Crystal & Symmetry & Case & Functional & Remark & Result \\
\hline
MnPt8 & I4/mmm & - & r²SCAN, with independent particles & - & imaginary refractive index k of the film at 365 nm 3.38; film n at 365 nm 1.91 \\
Ge₂As₂Se₅ & P3̄m1, no. 164 & - & rev-vdW-DF2 & - & average volume per atom 22.8 Å3/atom \\
MgMo₂O₄ & Fd3̄m, no. 227 & temperature: 300, mass of: Mg, mass: 240.0 & Boltzmann equation in r²SCAN+U, with Mg's mass set to 240 & without scattering by spins & κl,avg (300 K, BTE, r2SCAN+U, mass of one element modified) 18.62 W/m·K; largest eigenvalue of the κl tensor at 300 K (Peierls–Boltzmann equation, r2SCAN+U, mass of one species rescaled) 18.62 W/m·K; smallest principal value of the lattice thermal conductivity tensor at 300 K from the Boltzmann transport equation with r²SCAN+U and a modified mass for one element 18.62 W/m·K; lattice thermal conductivity anisotropy ratio κ_max/κ_min at 300 K (BTE, r2SCAN+U, one element's mass changed) 1.00; average isotopically pure lattice thermal conductivity at 300 K (BTE, r2SCAN+U, atomic mass of one element modified) 20.38 W/m·K; r²SCAN+U phonon BTE thermal conductivity in the a direction at 300 K with a modified mass for one atomic species 18.62 W/m·K \\
Cs₂InBr₅ & Pnma, no. 62 & - & r²SCAN+rVV10 & - & average volume per atom 36.2 Å3/atom \\